According to PBEsol+SOC, manganese incorporated on the tungsten sublattice in ReO3-type tungsten(VI) oxide (1 in every 8 substituted) has a net spin magnetic moment per cell of 4.975 Bohr magnetons, a maximum local spin moment of 2.405 Bohr magnetons and a maximum absolute local orbital moment of 0.047 Bohr magnetons.
At the HSE06 level, Mn substituting for Ga in zinc-blende GaSb [F-43m] (1 in 16) (remark: doubtful) shows a net spin magnetic moment per cell of 4 Bohr magnetons.
At the LDA level, indium incorporated on the hafnium sublattice in HfGeO4 (hafnium germanate) [No. 15] (1 in every 4 substituted) shows a net spin magnetic moment per cell of 0.996 Bohr magnetons and a maximum local spin moment of 0.086 Bohr magnetons.
At the TASK level, a neutral phosphorus monovacancy (site 4 of 8) in In3Ga2Al3P8 [No. 6] (32-atom supercell) (remark: doubtful: the moment doesn't fit the electron count, so bands are partly filled on this k-mesh) shows a net spin magnetic moment per cell of 0.556 Bohr magnetons and a maximum local spin moment of 0.075 Bohr magnetons.
According to AM05, C substituting for N (6-fold site) in Ca3NbN3 [Cmcm] (1 in 12) (remark: doubtful) has a net spin magnetic moment per cell of 0.335 Bohr magnetons and a maximum local spin moment of 0.096 Bohr magnetons.
At the r²SCAN level, a neutral Ga vacancy (next to 4 Sb) in Ga7P3As2Sb2 [Cm] (42-atom cell) (remark: doubtful) shows a net spin magnetic moment per cell of 0.111 Bohr magnetons and a maximum local spin moment of 0.030 Bohr magnetons.
According to HISS, a neutral S-on-Cr antisite in CuZnCr4S8 [I-4m2] (28-atom cell) has a net spin magnetic moment per cell of 20 Bohr magnetons and a maximum local spin moment of 2.947 Bohr magnetons.
At the MS0 level, rhenium incorporated on the germanium sublattice in β-germanium nitride [No. 176] (1 in every 18 substituted) shows a net spin magnetic moment per cell of 1 Bohr magnetons and a maximum local spin moment of 0.699 Bohr magnetons.